Computed values

Task: estimate the ωB97M-V//r2SCAN+rVV10 result for bis(cyclopentadienyl)dimethylhafnium adsorbed on a full inhibitor layer of bis(dimethylamino)dimethylsilane (bound by SiMe2(NMe2)2 + H* → SiC4H12N* + C2H7N; 2.1 per nm²), less one molecule per cell, on a-SiO2 (4.1 OH/nm²) (1.45 nm² periodic slab model) (remark: not checked against measurements; one patch of a glass that a learned potential made; the reference layer relaxed to a lower form; the slab has a lower form).
Answer: molecular adsorption energy (negative if bound) -0.96 eV